DFT results

Compound & Space group & Functional & Remark & Hole conductivity effective mass (directional harmonic mean) [m_0] \\
\hline
BiSnSbTe$_4$ & R3m & optB88-vdW & - & 0.115 \\
YScIn2N4 & R-3m & r²SCAN & - & 0.625 \\
CaTlSCl & R3m & r2SCAN+rVV10 & - & 0.704 \\
BaHN & Pnma & SCAN+rVV10 & doubtful & 0.927 \\